Simulation summary

At the r²SCAN level, ScNiSn (space group Pnma, no. 62) shows a wavenumber shift per unit pressure of the highest-lying mode of 4.0 cm-1/GPa, a Grueneisen coefficient of the highest-lying vibrational mode of 1.70, a minimum mode Grüneisen parameter γ_min (ω ≥ 50 cm-1) of 0.5 and a bulk modulus B of 106 GPa.

At the r²SCAN level, Rb2MgH4 (space group Pnma) shows a wavenumber shift per unit pressure of the highest-lying mode of 40.1 cm-1/GPa, a Grueneisen coefficient of the highest-lying vibrational mode of 0.39, a minimum mode Grüneisen parameter γ_min (ω ≥ 50 cm-1) of 0.09 and a bulk modulus B of 14 GPa.

According to r²SCAN, ScCuGe (space group P6̄2m, no. 189) has a wavenumber shift per unit pressure of the highest-lying mode of 3.4 cm-1/GPa, a Grueneisen coefficient of the highest-lying vibrational mode of 1.34, a minimum mode Grüneisen parameter γ_min (ω ≥ 50 cm-1) of 1.2 and a bulk modulus B of 113 GPa.

According to r²SCAN+rVV10, In₂TeSe (space group P6̄m2, no. 187) has a wavenumber shift per unit pressure of the highest-lying mode of 4.9 cm-1/GPa, a Grueneisen coefficient of the highest-lying vibrational mode of 0.53, a minimum mode Grüneisen parameter γ_min (ω ≥ 50 cm-1) of 0.4 and a bulk modulus B of 23 GPa.

According to r²SCAN+rVV10, SiTe (space group Cmc2₁, no. 36) has a wavenumber shift per unit pressure of the highest-lying mode of 13.8 cm-1/GPa, a Grueneisen coefficient of the highest-lying vibrational mode of 0.62, a minimum mode Grüneisen parameter γ_min (ω ≥ 50 cm-1) of -0.03 and a bulk modulus B of 23 GPa.

According to r²SCAN, La3Ga5GeO14 (space group P321) has a wavenumber shift per unit pressure of the highest-lying mode of 4.7 cm-1/GPa, a Grueneisen coefficient of the highest-lying vibrational mode of 0.88, a minimum mode Grüneisen parameter γ_min (ω ≥ 50 cm-1) of -1.0 and a bulk modulus B of 146 GPa.

At the r²SCAN level, FeAl3 (space group P42/mnm) shows a wavenumber shift per unit pressure of the highest-lying mode of 5.0 cm-1/GPa, a Grueneisen coefficient of the highest-lying vibrational mode of 1.35, a minimum mode Grüneisen parameter γ_min (ω ≥ 50 cm-1) of -0.8 and a bulk modulus B of 119 GPa.

According to r²SCAN, Sr₂HoNbO₆ (space group P2₁/c, no. 14) has a wavenumber shift per unit pressure of the highest-lying mode of 5.6 cm-1/GPa, a Grueneisen coefficient of the highest-lying vibrational mode of 1.08, a minimum mode Grüneisen parameter γ_min (ω ≥ 50 cm-1) of 0.37 and a bulk modulus B of 151 GPa.

According to r²SCAN, ZrNb₂C₂ (space group Immm, no. 71) has a wavenumber shift per unit pressure of the highest-lying mode of 2.8 cm-1/GPa, a Grueneisen coefficient of the highest-lying vibrational mode of 0.92, a minimum mode Grüneisen parameter γ_min (ω ≥ 50 cm-1) of 0.75 and a bulk modulus B of 199 GPa.

At the r²SCAN level, Zr₆N (space group P3̄1m, no. 162) shows a wavenumber shift per unit pressure of the highest-lying mode of 4.8 cm-1/GPa, a Grueneisen coefficient of the highest-lying vibrational mode of 1.11, a minimum mode Grüneisen parameter γ_min (ω ≥ 50 cm-1) of 0.3 and a bulk modulus B of 112 GPa.

According to r²SCAN, C15 NbCo2 (space group Fd-3m) has a wavenumber shift per unit pressure of the highest-lying mode of 3.4 cm-1/GPa, a Grueneisen coefficient of the highest-lying vibrational mode of 1.96, a minimum mode Grüneisen parameter γ_min (ω ≥ 50 cm-1) of 0.4 and a bulk modulus B of 211 GPa.

At the r²SCAN level, TlScS₂ (space group P6₃/mmc, no. 194) shows a wavenumber shift per unit pressure of the highest-lying mode of 5.7 cm-1/GPa, a Grueneisen coefficient of the highest-lying vibrational mode of 0.86, a minimum mode Grüneisen parameter γ_min (ω ≥ 50 cm-1) of 0.86 and a bulk modulus B of 56 GPa.

According to r²SCAN, Zn₄P₆N₁₂Se (space group I4̄3m, no. 217) has a wavenumber shift per unit pressure of the highest-lying mode of 5.4 cm-1/GPa, a Grueneisen coefficient of the highest-lying vibrational mode of 0.79, a minimum mode Grüneisen parameter γ_min (ω ≥ 50 cm-1) of -0.22 and a bulk modulus B of 166 GPa.

According to r²SCAN, Y3Si6N11 (space group P4bm) has a wavenumber shift per unit pressure of the highest-lying mode of 8.3 cm-1/GPa, a Grueneisen coefficient of the highest-lying vibrational mode of 1.07, a minimum mode Grüneisen parameter γ_min (ω ≥ 50 cm-1) of -0.8 and a bulk modulus B of 153 GPa.

According to r²SCAN, Ni20Al3B6 (space group Fm-3m) has a wavenumber shift per unit pressure of the highest-lying mode of 4.2 cm-1/GPa, a Grueneisen coefficient of the highest-lying vibrational mode of 1.70, a minimum mode Grüneisen parameter γ_min (ω ≥ 50 cm-1) of 1.28 and a bulk modulus B of 238 GPa.

According to r²SCAN, Nb5Ga4 (space group P63/mcm) has a wavenumber shift per unit pressure of the highest-lying mode of 2.7 cm-1/GPa, a Grueneisen coefficient of the highest-lying vibrational mode of 1.51, a minimum mode Grüneisen parameter γ_min (ω ≥ 50 cm-1) of 0.5 and a bulk modulus B of 171 GPa.

According to r²SCAN, L12 FePt₃ has a wavenumber shift per unit pressure of the highest-lying mode of 2.1 cm-1/GPa, a Grueneisen coefficient of the highest-lying vibrational mode of 2.78, a minimum mode Grüneisen parameter γ_min (ω ≥ 50 cm-1) of 2.7 and a bulk modulus B of 250 GPa.

According to r²SCAN+rVV10, In₃AlSb₄ (space group P4̄3m, no. 215) has a wavenumber shift per unit pressure of the highest-lying mode of 8.8 cm-1/GPa, a Grueneisen coefficient of the highest-lying vibrational mode of 1.44, a minimum mode Grüneisen parameter γ_min (ω ≥ 50 cm-1) of -2.3 and a bulk modulus B of 49 GPa.

According to r²SCAN, hexagonal Ni₂P has a wavenumber shift per unit pressure of the highest-lying mode of 4.7 cm-1/GPa, a Grueneisen coefficient of the highest-lying vibrational mode of 2.34, a minimum mode Grüneisen parameter γ_min (ω ≥ 50 cm-1) of 1.65 and a bulk modulus B of 208 GPa.

At the r²SCAN level, Y4CuO7 (space group C2/m) shows a wavenumber shift per unit pressure of the highest-lying mode of 7.1 cm-1/GPa, a Grueneisen coefficient of the highest-lying vibrational mode of 1.55, a minimum mode Grüneisen parameter γ_min (ω ≥ 50 cm-1) of 0.53 and a bulk modulus B of 133 GPa.

At the r²SCAN level, Ba4Ir3NbO12 (space group R-3m) shows a wavenumber shift per unit pressure of the highest-lying mode of 8.4 cm-1/GPa, a Grueneisen coefficient of the highest-lying vibrational mode of 1.54, a minimum mode Grüneisen parameter γ_min (ω ≥ 50 cm-1) of 0.48 and a bulk modulus B of 145 GPa.

At the r²SCAN level, Er₃Ag₃Ga₈ (space group Immm, no. 71) shows a wavenumber shift per unit pressure of the highest-lying mode of 4.5 cm-1/GPa, a Grueneisen coefficient of the highest-lying vibrational mode of 1.69, a minimum mode Grüneisen parameter γ_min (ω ≥ 50 cm-1) of 1.57 and a bulk modulus B of 91 GPa.

According to r²SCAN, rooseveltite (BiAsO₄) has a wavenumber shift per unit pressure of the highest-lying mode of 4.7 cm-1/GPa, a Grueneisen coefficient of the highest-lying vibrational mode of 0.46 and a bulk modulus B of 83 GPa.

At the r²SCAN level, La₄MnOSe₆ (space group P6₃mc, no. 186) shows a wavenumber shift per unit pressure of the highest-lying mode of 7.7 cm-1/GPa, a Grueneisen coefficient of the highest-lying vibrational mode of 1.50, a minimum mode Grüneisen parameter γ_min (ω ≥ 50 cm-1) of 0.8 and a bulk modulus B of 67 GPa.

According to r²SCAN, KIO₄ (space group I4₁/a, no. 88) has a wavenumber shift per unit pressure of the highest-lying mode of 4.5 cm-1/GPa, a Grueneisen coefficient of the highest-lying vibrational mode of 0.14, a minimum mode Grüneisen parameter γ_min (ω ≥ 50 cm-1) of -0.32 and a bulk modulus B of 26 GPa.

At the r²SCAN+U level, MnO(SeO₄) (space group C2/c, no. 15) shows a wavenumber shift per unit pressure of the highest-lying mode of 5.7 cm-1/GPa, a Grueneisen coefficient of the highest-lying vibrational mode of 0.49, a minimum mode Grüneisen parameter γ_min (ω ≥ 50 cm-1) of 0.1 and a bulk modulus B of 78 GPa.

At the r²SCAN level, Nd₃MnGaS₇ (space group P6₃, no. 173) shows a wavenumber shift per unit pressure of the highest-lying mode of 7.9 cm-1/GPa, a Grueneisen coefficient of the highest-lying vibrational mode of 1.26, a minimum mode Grüneisen parameter γ_min (ω ≥ 50 cm-1) of 0.2 and a bulk modulus B of 61 GPa.

According to r²SCAN, TaVC2 (space group R-3m) has a wavenumber shift per unit pressure of the highest-lying mode of 2.3 cm-1/GPa, a Grueneisen coefficient of the highest-lying vibrational mode of 0.94, a minimum mode Grüneisen parameter γ_min (ω ≥ 50 cm-1) of -0.18 and a bulk modulus B of 288 GPa.

At the r²SCAN level, BaY₂Si₂O₇F₂ (space group P1̄, no. 2) shows a wavenumber shift per unit pressure of the highest-lying mode of 5.8 cm-1/GPa, a Grueneisen coefficient of the highest-lying vibrational mode of 0.49, a minimum mode Grüneisen parameter γ_min (ω ≥ 50 cm-1) of 0.02 and a bulk modulus B of 87 GPa.

According to r²SCAN, LaPd₂Si₂ (space group I4/mmm, no. 139) has a wavenumber shift per unit pressure of the highest-lying mode of 8.2 cm-1/GPa, a Grueneisen coefficient of the highest-lying vibrational mode of 2.91, a minimum mode Grüneisen parameter γ_min (ω ≥ 50 cm-1) of 1.6 and a bulk modulus B of 127 GPa.

At the r²SCAN level, LiAlSe₂ (space group Pna2₁, no. 33) shows a wavenumber shift per unit pressure of the highest-lying mode of 6.1 cm-1/GPa, a Grueneisen coefficient of the highest-lying vibrational mode of 0.63, a minimum mode Grüneisen parameter γ_min (ω ≥ 50 cm-1) of -0.7 and a bulk modulus B of 40 GPa.

According to r²SCAN+rVV10, kalicinite (KHCO₃) has a wavenumber shift per unit pressure of the highest-lying mode of -43.1 cm-1/GPa, a Grueneisen coefficient of the highest-lying vibrational mode of -0.39, a minimum mode Grüneisen parameter γ_min (ω ≥ 50 cm-1) of -0.53 and a bulk modulus B of 27 GPa.